Relaxed structures from a DFT study of the reaction N2H4 → NHNH2* + H* (dissociative adsorption) on bare wurtzite ZnO(10-10)

They can include metastable forms and reference structures, such as a clean host or a free molecule. Learned potentials proposed many of the starting structures, and made any amorphous part.

A slab (H4N2O64Zn64), relaxed in r2SCAN+rVV10 with the first 64 atoms held:
134
Lattice="12.9027 0 0 0 10.3924 0 0 0 25" pbc="T T F"
O 1.611 1.972 6
O 4.837 1.972 6
O 8.062 1.972 6
O 11.288 1.972 6
O 1.611 7.168 6
O 4.837 7.168 6
O 8.062 7.168 6
O 11.288 7.168 6
Zn 1.607 0.163 6.344
Zn 4.833 0.163 6.344
Zn 8.059 0.163 6.344
Zn 11.284 0.163 6.344
Zn 1.607 5.359 6.344
Zn 4.833 5.359 6.344
Zn 8.059 5.359 6.344
Zn 11.284 5.359 6.344
Zn 3.224 2.578 6.815
Zn 6.45 2.578 6.815
Zn 9.675 2.578 6.815
Zn 12.901 2.578 6.815
Zn 3.224 7.774 6.815
Zn 6.45 7.774 6.815
Zn 9.675 7.774 6.815
Zn 12.901 7.774 6.815
O 3.22 4.541 6.964
O 6.446 4.541 6.964
O 9.671 4.541 6.964
O 12.897 4.541 6.964
O 3.22 9.737 6.964
O 6.446 9.737 6.964
O 9.671 9.737 6.964
O 12.897 9.737 6.964
O 0.003 1.941 8.765
O 3.228 1.941 8.765
O 6.454 1.941 8.765
O 9.68 1.941 8.765
O 0.003 7.137 8.765
O 3.228 7.137 8.765
O 6.454 7.137 8.765
O 9.68 7.137 8.765
Zn -0.001 5.179 8.878
Zn 3.225 5.179 8.878
Zn 6.45 5.179 8.878
Zn 9.676 5.179 8.878
Zn -0.001 10.376 8.878
Zn 3.225 10.376 8.878
Zn 6.45 10.376 8.878
Zn 9.676 10.376 8.878
Zn 1.616 2.556 9.675
Zn 4.841 2.556 9.675
Zn 8.067 2.556 9.675
Zn 11.293 2.556 9.675
Zn 1.616 7.752 9.675
Zn 4.841 7.752 9.675
Zn 8.067 7.752 9.675
Zn 11.293 7.752 9.675
O 1.612 4.53 9.758
O 4.838 4.53 9.758
O 8.064 4.53 9.758
O 11.289 4.53 9.758
O 1.612 9.726 9.758
O 4.838 9.726 9.758
O 8.064 9.726 9.758
O 11.289 9.726 9.758
O 1.62 1.935 11.546
O 11.286 1.935 11.546
O 4.817 1.942 11.579
O 8.089 1.942 11.579
Zn 1.632 5.149 11.636
Zn 4.838 5.147 11.644
Zn 8.065 5.146 11.644
Zn 11.272 5.15 11.636
O 1.632 7.126 11.553
O 4.84 7.129 11.562
O 8.065 7.128 11.562
O 11.274 7.126 11.553
Zn 1.624 10.366 11.623
Zn 4.832 10.361 11.646
Zn 8.072 10.361 11.646
Zn 11.28 10.366 11.623
Zn 0.002 2.627 12.421
Zn 6.453 2.573 12.437
Zn 0.002 7.719 12.42
Zn 3.231 7.775 12.446
Zn 6.453 7.784 12.433
Zn 9.675 7.774 12.446
Zn 3.19 2.576 12.505
Zn 9.716 2.577 12.504
O 0 4.583 12.524
O 0.001 9.683 12.484
O 3.232 4.539 12.56
O 6.452 4.534 12.553
O 9.672 4.539 12.56
O 3.216 9.738 12.575
O 6.452 9.744 12.559
O 9.688 9.737 12.575
O 0.002 1.939 14.225
Zn 0.001 -0.001 14.316
O 6.453 7.144 14.35
O 6.453 1.949 14.364
O 3.176 1.961 14.42
O 9.731 1.961 14.419
O 0.002 7.133 14.35
O 3.211 7.135 14.364
O 9.694 7.135 14.365
Zn 3.212 0.002 14.505
Zn 9.693 0.003 14.505
Zn 0.001 5.132 14.482
Zn 3.192 5.143 14.51
Zn 9.712 5.143 14.511
Zn 6.453 5.172 14.496
Zn 6.452 10.376 14.512
Zn 4.82 2.768 14.953
Zn 8.087 2.766 14.953
Zn 1.605 7.964 14.959
Zn 4.834 7.953 14.954
Zn 8.072 7.955 14.953
Zn 11.3 7.964 14.959
Zn 1.521 2.666 15.261
Zn 11.386 2.666 15.261
O 1.597 4.539 15.328
O 11.307 4.54 15.328
O 4.835 4.579 15.316
O 8.069 4.577 15.316
O 1.56 9.783 15.345
O 4.824 9.763 15.323
O 8.081 9.765 15.323
O 11.345 9.783 15.346
H 1.06 0.588 16.62
H 11.847 0.589 16.623
N 0.741 1.541 16.896
N 12.167 1.541 16.897
H 1.065 1.731 17.838
H 11.845 1.732 17.839

A slab (H4N2O64Zn64), relaxed in r2SCAN+rVV10 with the first 64 atoms held:
134
Lattice="12.9027 0 0 0 10.3924 0 0 0 25" pbc="T T F"
O 1.611 1.972 6
O 4.837 1.972 6
O 8.062 1.972 6
O 11.288 1.972 6
O 1.611 7.168 6
O 4.837 7.168 6
O 8.062 7.168 6
O 11.288 7.168 6
Zn 1.607 0.163 6.344
Zn 4.833 0.163 6.344
Zn 8.059 0.163 6.344
Zn 11.284 0.163 6.344
Zn 1.607 5.359 6.344
Zn 4.833 5.359 6.344
Zn 8.059 5.359 6.344
Zn 11.284 5.359 6.344
Zn 3.224 2.578 6.815
Zn 6.45 2.578 6.815
Zn 9.675 2.578 6.815
Zn 12.901 2.578 6.815
Zn 3.224 7.774 6.815
Zn 6.45 7.774 6.815
Zn 9.675 7.774 6.815
Zn 12.901 7.774 6.815
O 3.22 4.541 6.964
O 6.446 4.541 6.964
O 9.671 4.541 6.964
O 12.897 4.541 6.964
O 3.22 9.737 6.964
O 6.446 9.737 6.964
O 9.671 9.737 6.964
O 12.897 9.737 6.964
O 0.003 1.941 8.765
O 3.228 1.941 8.765
O 6.454 1.941 8.765
O 9.68 1.941 8.765
O 0.003 7.137 8.765
O 3.228 7.137 8.765
O 6.454 7.137 8.765
O 9.68 7.137 8.765
Zn -0.001 5.179 8.878
Zn 3.225 5.179 8.878
Zn 6.45 5.179 8.878
Zn 9.676 5.179 8.878
Zn -0.001 10.376 8.878
Zn 3.225 10.376 8.878
Zn 6.45 10.376 8.878
Zn 9.676 10.376 8.878
Zn 1.616 2.556 9.675
Zn 4.841 2.556 9.675
Zn 8.067 2.556 9.675
Zn 11.293 2.556 9.675
Zn 1.616 7.752 9.675
Zn 4.841 7.752 9.675
Zn 8.067 7.752 9.675
Zn 11.293 7.752 9.675
O 1.612 4.53 9.758
O 4.838 4.53 9.758
O 8.064 4.53 9.758
O 11.289 4.53 9.758
O 1.612 9.726 9.758
O 4.838 9.726 9.758
O 8.064 9.726 9.758
O 11.289 9.726 9.758
O 11.297 7.124 11.548
O 1.619 1.929 11.558
O 4.843 1.936 11.564
O 8.057 1.932 11.556
O 11.295 1.932 11.557
Zn 1.611 5.165 11.64
Zn 4.843 5.153 11.647
Zn 8.063 5.169 11.632
Zn 11.297 5.159 11.629
O 1.59 7.137 11.571
O 4.837 7.127 11.56
O 8.077 7.139 11.562
Zn 1.614 10.343 11.642
Zn 8.057 10.348 11.638
Zn 11.297 10.348 11.638
Zn 4.839 10.351 11.643
Zn 0.006 2.568 12.44
Zn 3.227 2.586 12.437
Zn 6.455 2.584 12.446
Zn 9.675 2.552 12.435
Zn 3.216 7.772 12.436
Zn 6.455 7.779 12.432
O 9.679 4.515 12.524
Zn 9.709 7.8 12.452
Zn 12.87 7.777 12.497
O 0.003 9.738 12.548
O 9.674 9.758 12.54
O 3.224 4.544 12.556
O 6.462 4.544 12.566
O 12.9 4.53 12.554
O 3.229 9.731 12.552
O 6.45 9.738 12.56
O 6.444 7.142 14.348
O 9.699 7.149 14.314
O 0 1.925 14.354
O 3.227 1.948 14.352
O 9.668 1.939 14.358
O 6.474 1.959 14.368
Zn 9.688 5.198 14.401
O 3.223 7.141 14.355
O 12.863 7.152 14.391
Zn 0.003 5.195 14.47
Zn 3.225 5.177 14.509
Zn 6.465 5.183 14.513
Zn 9.693 10.344 14.495
Zn 12.879 10.33 14.5
Zn 3.221 10.373 14.497
Zn 6.47 10.38 14.51
Zn 8.084 7.945 14.92
Zn 11.292 2.735 14.959
Zn 1.607 2.758 14.962
Zn 4.842 2.759 14.966
Zn 8.079 2.8 14.98
Zn 1.593 7.954 14.952
Zn 4.835 7.977 14.955
O 1.6 4.568 15.318
O 4.848 4.569 15.319
O 8.108 4.615 15.35
O 11.278 4.554 15.318
O 8.073 9.746 15.327
O 11.282 9.737 15.319
O 1.613 9.764 15.314
O 4.844 9.784 15.314
Zn 11.26 7.86 15.361
H 11.149 5.75 16.646
H 9.059 5.961 16.974
N 10.935 6.697 17.016
H 9.152 7.551 17.393
N 9.573 6.637 17.544
H 11.536 6.847 17.819

A slab (H4N2O64Zn64), relaxed in r2SCAN+rVV10 with the first 64 atoms held:
134
Lattice="12.9027 0 0 0 10.3924 0 0 0 25" pbc="T T F"
O 1.611 1.972 6
O 4.837 1.972 6
O 8.062 1.972 6
O 11.288 1.972 6
O 1.611 7.168 6
O 4.837 7.168 6
O 8.062 7.168 6
O 11.288 7.168 6
Zn 1.607 0.163 6.344
Zn 4.833 0.163 6.344
Zn 8.059 0.163 6.344
Zn 11.284 0.163 6.344
Zn 1.607 5.359 6.344
Zn 4.833 5.359 6.344
Zn 8.059 5.359 6.344
Zn 11.284 5.359 6.344
Zn 3.224 2.578 6.815
Zn 6.45 2.578 6.815
Zn 9.676 2.578 6.815
Zn 12.901 2.578 6.815
Zn 3.224 7.774 6.815
Zn 6.45 7.774 6.815
Zn 9.676 7.774 6.815
Zn 12.901 7.774 6.815
O 3.22 4.541 6.964
O 6.446 4.541 6.964
O 9.672 4.541 6.964
O 12.897 4.541 6.964
O 3.22 9.737 6.964
O 6.446 9.737 6.964
O 9.672 9.737 6.964
O 12.897 9.737 6.964
O 0.003 1.941 8.765
O 3.228 1.941 8.765
O 6.454 1.941 8.765
O 9.68 1.941 8.765
O 0.003 7.137 8.765
O 3.228 7.137 8.765
O 6.454 7.137 8.765
O 9.68 7.137 8.765
Zn -0.001 5.179 8.878
Zn 3.225 5.179 8.878
Zn 6.45 5.179 8.878
Zn 9.676 5.179 8.878
Zn -0.001 10.376 8.878
Zn 3.225 10.376 8.878
Zn 6.45 10.376 8.878
Zn 9.676 10.376 8.878
Zn 1.616 2.556 9.675
Zn 4.841 2.556 9.675
Zn 8.067 2.556 9.675
Zn 11.293 2.556 9.675
Zn 1.616 7.752 9.675
Zn 4.841 7.752 9.675
Zn 8.067 7.752 9.675
Zn 11.293 7.752 9.675
O 1.612 4.53 9.758
O 4.838 4.53 9.758
O 8.064 4.53 9.758
O 11.289 4.53 9.758
O 1.612 9.726 9.758
O 4.838 9.726 9.758
O 8.064 9.726 9.758
O 11.289 9.726 9.758
O 1.609 1.935 11.546
O 4.845 1.935 11.546
O 8.043 1.942 11.579
O 11.314 1.941 11.578
Zn 1.594 5.149 11.636
Zn 4.858 5.149 11.636
Zn 8.064 5.147 11.645
Zn 11.291 5.146 11.645
O 1.597 7.126 11.553
O 4.858 7.126 11.553
O 8.066 7.128 11.562
O 11.291 7.128 11.562
Zn 1.603 10.366 11.624
Zn 4.849 10.366 11.624
Zn 8.058 10.361 11.646
Zn 11.297 10.361 11.646
Zn 3.227 2.627 12.421
Zn 9.679 2.574 12.437
Zn 3.227 7.718 12.42
Zn 6.457 7.775 12.446
Zn 9.679 7.783 12.433
Zn 12.9 7.775 12.446
Zn 0.039 2.575 12.504
Zn 6.416 2.576 12.504
O 3.226 4.583 12.524
O 3.226 9.682 12.485
O 6.458 4.538 12.56
O 9.678 4.535 12.553
O 12.898 4.538 12.56
O 0.011 9.738 12.576
O 6.442 9.738 12.575
O 9.678 9.743 12.559
O 3.227 1.938 14.225
O 9.678 7.144 14.35
Zn 3.227 10.391 14.317
O 9.679 1.95 14.364
O 0.053 1.961 14.419
O 6.401 1.961 14.419
O 0.017 7.135 14.364
O 3.227 7.133 14.35
O 6.437 7.135 14.364
Zn 0.016 0.002 14.505
Zn 6.437 0.002 14.505
Zn 0.035 5.143 14.51
Zn 3.227 5.132 14.482
Zn 6.418 5.143 14.51
Zn 9.678 5.172 14.497
Zn 9.678 10.376 14.512
Zn 8.045 2.767 14.953
Zn 11.312 2.768 14.953
Zn 1.623 7.964 14.959
Zn 4.831 7.964 14.959
Zn 8.059 7.955 14.953
Zn 11.297 7.954 14.953
Zn 1.709 2.666 15.26
Zn 4.746 2.666 15.26
O 1.63 4.539 15.328
O 4.823 4.54 15.328
O 8.061 4.578 15.316
O 11.295 4.579 15.316
O 1.668 9.783 15.346
O 4.785 9.783 15.346
O 8.05 9.764 15.323
O 11.306 9.764 15.323
H 2.168 0.59 16.625
H 4.284 0.59 16.622
N 2.489 1.543 16.896
N 3.965 1.543 16.897
H 2.166 1.737 17.838
H 4.288 1.733 17.839

A slab (H4N2O64Zn64), relaxed in r2SCAN+rVV10 with the first 64 atoms held:
134
Lattice="12.9027 0 0 0 10.3924 0 0 0 25" pbc="T T F"
O 1.611 1.972 6
O 4.837 1.972 6
O 8.062 1.972 6
O 11.288 1.972 6
O 1.611 7.168 6
O 4.837 7.168 6
O 8.062 7.168 6
O 11.288 7.168 6
Zn 1.607 0.163 6.344
Zn 4.833 0.163 6.344
Zn 8.059 0.163 6.344
Zn 11.284 0.163 6.344
Zn 1.607 5.359 6.344
Zn 4.833 5.359 6.344
Zn 8.059 5.359 6.344
Zn 11.284 5.359 6.344
Zn 3.224 2.578 6.815
Zn 6.45 2.578 6.815
Zn 9.676 2.578 6.815
Zn 12.901 2.578 6.815
Zn 3.224 7.774 6.815
Zn 6.45 7.774 6.815
Zn 9.676 7.774 6.815
Zn 12.901 7.774 6.815
O 3.22 4.541 6.964
O 6.446 4.541 6.964
O 9.672 4.541 6.964
O 12.897 4.541 6.964
O 3.22 9.737 6.964
O 6.446 9.737 6.964
O 9.672 9.737 6.964
O 12.897 9.737 6.964
O 0.003 1.941 8.765
O 3.228 1.941 8.765
O 6.454 1.941 8.765
O 9.68 1.941 8.765
O 0.003 7.137 8.765
O 3.228 7.137 8.765
O 6.454 7.137 8.765
O 9.68 7.137 8.765
Zn -0.001 5.179 8.878
Zn 3.225 5.179 8.878
Zn 6.45 5.179 8.878
Zn 9.676 5.179 8.878
Zn -0.001 10.376 8.878
Zn 3.225 10.376 8.878
Zn 6.45 10.376 8.878
Zn 9.676 10.376 8.878
Zn 1.616 2.556 9.675
Zn 4.841 2.556 9.675
Zn 8.067 2.556 9.675
Zn 11.293 2.556 9.675
Zn 1.616 7.752 9.675
Zn 4.841 7.752 9.675
Zn 8.067 7.752 9.675
Zn 11.293 7.752 9.675
O 1.612 4.53 9.758
O 4.838 4.53 9.758
O 8.064 4.53 9.758
O 11.289 4.53 9.758
O 1.612 9.726 9.758
O 4.838 9.726 9.758
O 8.064 9.726 9.758
O 11.289 9.726 9.758
O 8.058 7.13 11.543
O 11.297 7.128 11.541
O 1.613 1.927 11.563
O 4.84 1.926 11.56
O 8.053 1.926 11.555
O 11.306 1.941 11.559
Zn 1.618 5.176 11.638
Zn 4.853 5.169 11.646
Zn 8.057 5.167 11.634
Zn 11.287 5.164 11.635
O 4.866 7.144 11.583
O 1.593 7.152 11.585
Zn 1.616 10.341 11.638
Zn 8.037 10.344 11.629
Zn 11.307 10.365 11.614
Zn 4.839 10.337 11.65
Zn 0.01 2.599 12.436
Zn 3.23 2.584 12.436
Zn 6.449 2.58 12.448
Zn 9.672 2.557 12.423
Zn 3.234 7.773 12.444
Zn 9.678 7.787 12.436
O 3.23 4.544 12.548
O 9.672 4.508 12.517
Zn 6.499 7.763 12.526
Zn 12.857 7.76 12.506
O 9.689 9.758 12.497
O 6.459 4.54 12.573
O 0.003 4.553 12.554
O 3.218 9.736 12.566
O 6.448 9.728 12.562
O 12.894 9.734 12.558
O 9.671 7.167 14.247
O 9.691 1.896 14.341
O 3.22 1.941 14.354
O 6.466 1.919 14.356
O 12.888 1.934 14.36
Zn 9.654 5.229 14.405
O 3.23 7.148 14.369
O 6.519 7.158 14.437
O 12.842 7.185 14.424
Zn 9.585 10.307 14.38
Zn 0.054 10.365 14.433
Zn 0.002 5.207 14.491
Zn 3.244 5.179 14.497
Zn 6.482 5.196 14.524
Zn 6.473 10.325 14.52
Zn 3.224 10.363 14.515
Zn 11.269 2.803 14.91
Zn 4.852 2.749 14.953
Zn 8.081 2.745 14.954
Zn 1.608 2.775 14.951
Zn 1.603 7.94 14.982
Zn 4.873 7.945 14.973
O 1.612 4.582 15.304
O 4.856 4.559 15.311
O 8.105 4.551 15.341
O 11.264 4.602 15.278
O 8.077 9.733 15.33
O 11.281 9.706 15.275
O 1.6 9.758 15.345
O 4.833 9.759 15.327
Zn 11.207 7.562 15.423
Zn 8.161 7.836 15.367
H 11.188 9.851 16.226
H 8.91 6.017 16.964
N 8.986 7.033 17.057
N 10.377 7.489 17.154
H 10.825 6.894 17.845
H 8.504 7.3 17.911
